DFT results

| Formula | Symmetry | System | Functional | Remark | Result |
|---|---|---|---|---|---|
| Ba3Bi2Lu2O12Sr | P-4m2 | - | DD-r2SCANH with spin-orbit coupling | - | calculated E_g 4.3 eV |
| CdIn4P4S | R3m | temperature: 300, grain: 20, mass of: Cd, mass: 65.4 | Boltzmann equation in r2SCAN+rVV10, with Cd's mass set to 65.4 | - | r2SCAN Boltzmann-transport lattice thermal conductivity κ_lat at 300 K, averaged over x, y and z, with the mass of one element artificially changed 27.31 W m-1 K-1; r2SCAN Boltzmann-transport lattice thermal conductivity κ_l along the best-conducting direction at 300 K after mass substitution on one element 29.26 W m-1 K-1; lowest directional κ_L at 300 K (r2SCAN, phonon BTE, mass of one element altered) 23.41 W m-1 K-1; lattice thermal conductivity anisotropy κ_max/κ_min at 300 K with one element's mass changed (BTE, r2SCAN) 1.25; direction-averaged κ_L at 300 K without isotope scattering (r2SCAN phonon BTE, modified atomic mass for one element) 27.73 W m-1 K-1; r²SCAN BTE mode-averaged phonon linewidth normalized by frequency at 300 K with mass substitution on one element 0.72 % |
| CaO3Sn | Pnma | - | r²SCAN | - | interband spacing to the next-higher band at the electron band edge 2.65 eV; smallest separation ΔE_min to the next band for near-edge hole states 0.00 eV; minimum eigenvalue of the hole effective-mass tensor 2.99 m_e; maximum eigenvalue of the hole effective-mass tensor 5.17 m_e; absolute VBM offset between spin channels 0.00 eV; energy separation to the next band at the valence band maximum 0.00 eV |
| Mn3Os13 | Amm2 | double counting: fixed, bands: pbesol, kelvin: 600 | PBEsol+DMFT at 600 K with a fixed double counting, paramagnetic, with an assumed rate for phonons | - | DMFT resistivity in the paramagnetic state at 600 K 20 μΩ·cm; paramagnetic-state thermoelectric power at 600 K from dynamical mean-field theory -6.1 μV/K |
| Hf6N5 | C2/m | - | GGA-PBEsol | - | elastic shear modulus 136 GPa; Young's modulus (Y) 346 GPa |
| CuInMgTe3 | Cm | - | Boltzmann equation in the hybrid HSE06 | - | relative coherence contribution to the lattice thermal conductivity at 300 K (BTE, HSE06) 1.00 %; max-to-min anisotropy ratio of the phonon thermal conductivity at 300 K from HSE06 BTE calculations 1.44; lattice thermal conductivity along the least conductive direction at 300 K (BTE, HSE06) 4.80 W m-1 K-1; phonon ⟨Γ/ω⟩ at 300 K (HSE06, BTE) 1.60 %; average lattice thermal conductivity at 300 K (HSE06) 5.7 W m-1 K-1 |
| pseudobrookite-type Al2O5Ti | - | - | r2SCAN+U | - | B_0 202 GPa |
| 2H-LiNbS2 | - | - | HSE | - | calculated smallest direct band-gap energy E_g,dir 2.02 eV; calculated band-gap energy (incl. SOC) 1.13 eV; mass density 4.38 g/cm^3; energy above the convex hull of competing phases -70 meV per atom |
| Al5La3O12 | Ia-3d | - | r²SCAN | - | inverse absorption coefficient α⁻¹ at 30.4 nm from time-dependent density functional theory 19.8 nm; inverse absorption coefficient α⁻¹ at 58.4 nm from time-dependent density functional theory 7.9 nm; TDDFT reflectance at 30.4 nm 1.7 %; TDDFT reflectance at 58.4 nm 9 % |
| Ti8Nb | I4/mmm | - | r2SCAN+rVV10 | - | total magnetic moment per atom 0.0 Bohr magnetons per atom |
| Na5Co3F12 | P-1 | temperature: 300 | Boltzmann equation in PET-OMat, on a structure that the potential relaxed and DFT didn't | - | average phonon linewidth-to-frequency ratio at 300 K from the Boltzmann transport equation with a machine-learned interatomic potential 7.49 %; κ_C/(κ_P + κ_C) at 300 K (phonon BTE, ML potential) 47.43 %; 4ph share of the total scattering rate of heat-carrying phonons at 300 K (phonon BTE with an ML potential) 18.7 %; phonon mean free path at which the normalized cumulative κ_L reaches 0.5 (BTE with an MLFF, T = 300 K) 4.0 nm |
| scheelite-type BaWO4 | I41/a | - | a photodiode's simulation (drift-diffusion, with HSE06's gap and AMSET on r2SCAN's bands) | for evenly absorbed light, since the calculation absorbs none | PD bandwidth 0.13 GHz; saturation current density J_sat 36.3 A/cm² |
| GePdTe4 | P-3m1 | - | rev-vdW-DF2 | - | V/N 26 A^3/atom |
| Li3S4V | I-42m | temperature: 300, grain: 20 | Boltzmann equation in r2SCAN | - | average lattice thermal conductivity at 300 K from the Boltzmann transport equation with r2SCAN 4.46 W m-1 K-1; r2SCAN BTE phonon thermal conductivity κ_ph in the direction of poorest heat conduction at 300 K 4.06 W m-1 K-1; r2SCAN Boltzmann-transport lattice thermal conductivity anisotropy (highest/lowest direction) at 300 K 1.15; mean phonon Γ/ω at 300 K (r2SCAN BTE) 2.90 %; fractional contribution of intermode tunnelling to κ_ph at T = 300 K from the phonon Boltzmann equation in r2SCAN 3.97 %; r²SCAN κ_l,avg at T = 300 K and grain size d = 20 nm 2.04 W m-1 K-1 |
| BiN9 | P-1 | - | strained cells' levels (r2SCAN, without spin-orbit coupling) | - | valence-band deformation potential 1.3 eV |
| Ho3Rh3Ga8 | Immm | - | r²SCAN | - | mass density 9.16 g/cm^3; energy above the convex hull of competing phases 38 meV per atom; density of states at the Fermi level 0.51 per eV per atom |